DFT (PBE) run on LaCu2Sn2 (P4/nmm), (100) surface, 4.5 Å film finished: average nearest-neighbor distance = 2.725 angstrom, z_max − z_min of the slab's atomic positions = 3.135 angstrom, shortest nearest-neighbor distance = 2.651 angstrom
DFT (PBE) run on Cl3 Cr1, isolated sheet finished: calculated electronic band gap = 2.01 eV
SCAN run on Al1 As2 Ga2 P1 (010) (Cm, #8), film thickness 7.9 Å finished: ionization energy = 5.46 eV
PET-OMat-S (machine-learned potential) run on Al2 In4 N3 P3 (Cm, #8) finished: formation enthalpy = -0.21 eV/atom
vdW-DF-C09 run on Ba2 O6 Pb1 Zr1 (I4/m, #87), substitutional nitrogen on the oxygen site (N_{O}) (4-fold site), N doping level: 16.7% finished: net μ_spin per cell = 1 μB, largest atomic spin magnetic moment = 0.713 μB
r2SCAN meta-GGA run on Cu1 Li2 O2 (Immm, #71), substitutional fluorine on the oxygen site (F_{O}), F doping level: 25% finished: net μ_spin per cell = 1 μB, largest atomic spin magnetic moment = 0.350 μB
PET-OMAD-S (machine-learned potential) run on Pb4SnSeTe4 (R3m) finished: bulk modulus B0 = 42 GPa
DFT (PBEsol) run on N3 Sc2 Y1 (110) (I4/mmm, #139), film thickness 6.9 Å finished: average nearest-neighbor distance = 2.205 angstrom, z_max − z_min of the slab's atomic positions = 4.805 angstrom, shortest nearest-neighbor distance = 2.146 angstrom